Simulation summary

When Ni2PtSc4Ge [R-3m] is calculated with r2SCAN+rVV10, the V/N is 16.7 Å3/atom.
When CaCdPH [R-3m] is calculated with MS-B86bl, the electron effective mass m* is 0.48 m₀.
We ran SevenNet-0 (machine-learned potential) on Cs2O [R-3m] (on the lattice of Rb2O) and found that its arithmetic mean of the Voigt and Reuss shear moduli is 5.23 GPa, its aggregate Young's modulus Y (VRH) is 14.10 GPa, its stiffness matrix element C11 is 30.58 GPa, its stiffness matrix element C12 is 11.09 GPa, its stiffness matrix element C13 is 9.66 GPa and its stiffness matrix element C33 is 20.46 GPa.
When Fe3Pd2Co3 [P3m1] (same cell size and shape as Co3Pd2Ge3) is calculated with PBEsol+DMFT, the calculated VBM–CBM gap is 0.00 eV.